{"compound": "InGaZnO4 quenched into the amorphous state at 3 K ps⁻¹", "system": "nearest metal to an H on metal at interstitial H (charge -1)", "method": "HSE06 on r²SCAN geometries", "remark": "such values missed their lab check; a learned potential made the glass; some sites include a lasting rearrangement of the glass; most sites probably have a lower form", "arithmetic mean of the unsigned ⁷¹Ga quadrupole couplings C_Q (eQV_zz/h) at 6 such gallium sites [MHz]": 14.9, "minimum absolute ⁷¹Ga quadrupolar coupling constant C_Q among 6 sites where that atom is Ga [MHz]": 7.2, "maximum absolute ⁷¹Ga quadrupolar coupling constant C_Q among 6 sites where that atom is Ga [MHz]": 27.9, "1σ dispersion of the absolute quadrupole coupling constant C_Q of gallium-71 over 6 sites occupied by gallium [MHz]": 8.0}
{"compound": "amorphous Ga-Zn-O with Ga:Zn = 2:1", "system": "metal with a share of the trapped electrons at an O vacancy (charge 0)", "method": "r²SCAN", "remark": "such values missed their lab check; a learned potential made the glass; some sites include a lasting rearrangement of the glass", "arithmetic mean of the unsigned ⁷¹Ga quadrupole couplings C_Q (eQV_zz/h) at 11 such gallium sites [MHz]": 19.8, "minimum absolute ⁷¹Ga quadrupolar coupling constant C_Q among 11 sites where that atom is Ga [MHz]": 10.3, "maximum absolute ⁷¹Ga quadrupolar coupling constant C_Q among 11 sites where that atom is Ga [MHz]": 29.8, "1σ dispersion of the absolute quadrupole coupling constant C_Q of gallium-71 over 11 sites occupied by gallium [MHz]": 5.7, "size of the quadrupole coupling C_Q of ⁷¹Ga (mean over the 8 sites where it's bonded to 3 O) [MHz]": 21.7, "size of the quadrupole coupling C_Q of ⁷¹Ga (mean over the 3 sites where it's bonded to 4 O) [MHz]": 14.8}
{"compound": "amorphous In-Ga-Zn oxide (In:Ga:Zn = 1:3:2)", "system": "nearest metal to an H on metal at an O vacancy holding one H (charge +1)", "method": "r²SCAN", "remark": "such values missed their lab check; a learned potential made the glass", "arithmetic mean of the unsigned ⁷¹Ga quadrupole couplings C_Q (eQV_zz/h) at 14 such gallium sites [MHz]": 18.1, "minimum absolute ⁷¹Ga quadrupolar coupling constant C_Q among 14 sites where that atom is Ga [MHz]": 7.9, "maximum absolute ⁷¹Ga quadrupolar coupling constant C_Q among 14 sites where that atom is Ga [MHz]": 26.6, "1σ dispersion of the absolute quadrupole coupling constant C_Q of gallium-71 over 14 sites occupied by gallium [MHz]": 5.2, "size of the quadrupole coupling C_Q of ⁷¹Ga (mean over the 10 sites where it's bonded to 3 O and 1 H) [MHz]": 18.0, "size of the quadrupole coupling C_Q of ⁷¹Ga (mean over the 4 sites where it's bonded to 4 O and 1 H) [MHz]": 18.3}
{"compound": "glassy Ga2O3", "system": "metal atom (of those within 4 Å) whose 1s level changes most at interstitial H (charge +1)", "method": "HSE06 on r²SCAN geometries", "remark": "such values missed their lab check; a learned potential made the glass; some sites include a lasting rearrangement of the glass", "arithmetic mean of the unsigned ⁷¹Ga quadrupole couplings C_Q (eQV_zz/h) at 16 such gallium sites [MHz]": 17.3, "minimum absolute ⁷¹Ga quadrupolar coupling constant C_Q among 16 sites where that atom is Ga [MHz]": 8.1, "maximum absolute ⁷¹Ga quadrupolar coupling constant C_Q among 16 sites where that atom is Ga [MHz]": 25.0, "1σ dispersion of the absolute quadrupole coupling constant C_Q of gallium-71 over 16 sites occupied by gallium [MHz]": 5.9, "size of the quadrupole coupling C_Q of ⁷¹Ga (mean over the 5 sites where it's bonded to 4 O) [MHz]": 20.7, "size of the quadrupole coupling C_Q of ⁷¹Ga (mean over the 10 sites where it's bonded to 5 O) [MHz]": 16.2}
{"compound": "amorphous In-Ga-Zn oxide (In:Ga:Zn = 1:3:6)", "system": "nearest metal to an H on metal at an O vacancy holding one H (charge -1; with two electrons trapped on metals)", "method": "r²SCAN", "remark": "such values missed their lab check; a learned potential made the glass; some sites may ionize in a larger cell; most sites are probably less stable than at charge +1", "arithmetic mean of the unsigned ⁷¹Ga quadrupole couplings C_Q (eQV_zz/h) at 6 such gallium sites [MHz]": 23.5, "minimum absolute ⁷¹Ga quadrupolar coupling constant C_Q among 6 sites where that atom is Ga [MHz]": 17.9, "maximum absolute ⁷¹Ga quadrupolar coupling constant C_Q among 6 sites where that atom is Ga [MHz]": 28.3, "1σ dispersion of the absolute quadrupole coupling constant C_Q of gallium-71 over 6 sites occupied by gallium [MHz]": 4.1}